* hcp Ru (20-21)[1-210] symmetric tilt grain boundary containing Ti, substitutional at a Ru site 1.3 Å from the GB plane, one solute per 0.72 nm²: r2SCAN (remark: this method missed its lab check) segregation energy relative to a substitutional site in bulk Ru (negative = favorable segregation) -0.16 eV